Ag16PtSn7Se16S8 (Pm)
functional: r²SCAN+rVV10
volume: 25.3 Å³/atom

Cs4MgCl6 (R-3c)
functional: r²SCAN
volume: 35.7 Å³/atom

BaAuAs (P63/mmc)
functional: r²SCAN
volume: 27.6 Å³/atom

Mo3Ni (Pm-3n), no spin
functional: r²SCAN
volume: 14.3 Å³/atom

Li6V2O7 (P-1)
functional: r²SCAN+rVV10
volume: 8.8 Å³/atom

LiCa26O27 (Fm-3m)
functional: r²SCAN
volume: 13.7 Å³/atom

K24Ag7FeF48 (P-1)
functional: r²SCAN
volume: 16.4 Å³/atom

Sr3Ni4As4 (Immm)
functional: r²SCAN+rVV10
volume: 18.5 Å³/atom